{"formula": "K2SrO2", "sg": "P-3m1", "xc": "HSE06", "calculated least direct gap [eV]": 3.49}
{"formula": "Ta2Ir2GaSb", "sg": "I-42d", "xc": "r²SCAN+rVV10", "bulk modulus [GPa]": 207}
{"formula": "Sc2HfPt3SnSb2", "sg": "I-4m2", "xc": "r²SCAN+rVV10", "volume [Å³ per atom]": 21.1}
{"formula": "Lu2Co2O7", "sg": "Fd-3m", "xc": "r2SCAN", "density [g/cm³]": 8.44, "energy above competing phases [meV/atom]": 13, "cohesive energy [eV/atom]": 5.83}
{"formula": "Zn2ScTi2NbO10", "sg": "Pbcm", "case": "(102) surface", "xc": "r2SCAN", "surface energy [J/m²]": 0.86}
{"formula": "Sr3LaBiSe3", "sg": "I-43m", "xc": "HSE06", "calculated band gap [eV]": 1.36}
{"formula": "Nb7Co6Pt2Au4Hg2Sn7", "sg": "Amm2", "case": "(001) surface", "xc": "RPBE", "adsorption energy of O by RPBE [eV]": 2.28, "adsorption energy of OOH by RPBE [eV]": 4.21, "adsorption energy of O less that of OOH by RPBE [eV]": -1.93}
{"formula": "SnTe2", "sg": "P-3m1", "xc": "r2SCAN", "net magnetic moment [μB per atom]": 0.00}
{"formula": "SrIn2S4", "sg": "Pnma", "xc": "r²SCAN+rVV10", "formation energy [eV per atom]": -1.31}
{"formula": "RbCuTe", "sg": "P6_3/mmc", "xc": "r²SCAN+rVV10", "bulk modulus [GPa]": 34}
{"formula": "Ba2AlTaO6", "sg": "Fm-3m", "case": "(110) surface", "xc": "r2SCAN", "surface energy [J/m²]": 1.20}
{"formula": "Mg3BiN", "sg": "Pm-3m", "case": "(210) surface", "xc": "r2SCAN", "surface energy [J/m²]": 0.96}